formula  system  theory  remark  result
wurtzite GaN with Li on 16.7% of the cation sites and Ta on 16.7% of the cation sites  stress-free, one quasi-random Ga32Li8Ta8N48 cell, single domain  HSE06  the same calculation in r2SCAN+rVV10 missed its lab check  piezoelectric constant d31 -2.5 pm/V; piezoelectric constant d15 -2.4 pm/V
polar Pca2₁ Hf0.5Zr0.5O2 containing Ho on 18.8% of cation sites together with compensating O-site vacancies on 4.69% of O sites  stress-free, one Hf13Zr13Ho6O61 SQS, monodomain, 1 = long axis, 3 = polarization direction with fluorite as the nonpolar reference  PBEsol  not checked against measurements; the polar phase is strongly distorted; a more distorted form of the stress-free polar phase is lower  piezoelectric constant d31 3.8 pm/V; piezoelectric constant d32 -1.8 pm/V; piezoelectric constant d15 5.4 pm/V; piezoelectric constant d24 7.8 pm/V